formula; symmetry; case; functional; remark; average distance from each atom to its closest neighbor [Å]; vertical distance between the film's topmost and bottommost nuclei [Å]; shortest interatomic distance [Å]
SrMg2Rh(11-20) surface; R3m; 11.5 Å film; r2SCAN; -; 2.743; 9.511; 2.524
Au3Ag4In2(001) surface; C2/m; 8.2 Å film; r2SCAN; -; 2.769; 6.717; 2.717
Rb2TeCl6; I4/m; (101) surface, 17.7 Å film; HSE06; -; 2.737; 15.09; 2.516
NbRh(010) surface; P2_1/m; 13.6 Å film; r2SCAN; -; 2.612; 11.41; 2.610
Cu2NiO3(010) surface; Pmmn; 14.0 Å film; PBEsol; not the ground state; 1.943; 12.15; 1.895
Pt3Cu4(11-20) surface; R3m; 6.7 Å film; r2SCAN; -; 2.502; 5.277; 2.397
Ag2HgGeS3Se(010) surface; Cm; 11.9 Å film; HSE06; -; 2.351; 11.84; 2.150
AlBAs2(11-20) surface; R3m; 7.3 Å film; r2SCAN; -; 2.181; 6.681; 2.014
ErAu4(110) surface; I4/m; 9.4 Å film; PBEsol; -; 2.867; 8.208; 2.820
Ti5ZnGa2(100) surface; I4/mmm; 7.9 Å film; r2SCAN; -; 2.715; 6.222; 2.658
ordered Mg0.75Zn0.25Ga(100) surface; Immm; 6.0 Å film; r2SCAN; -; 2.658; 4.848; 2.573
TiCo3(100) surface; I4/mmm; 5.3 Å film; PBEsol; -; 2.447; 3.558; 2.409
TiRuPtAl(110) surface; P4mm; 8.9 Å film; r2SCAN; -; 2.548; 6.800; 2.421
Nb4Mo3Cr(110) surface; P4/mmm; 4.5 Å film; PBEsol; -; 2.558; 2.155; 2.468
BaIn3Bi2(110) surface; C2/m; 10.6 Å film; PBEsol; -; 3.082; 9.916; 2.895
Ta5Ru(100) surface; C2/m; 4.8 Å film; r2SCAN; -; 2.658; 2.776; 2.645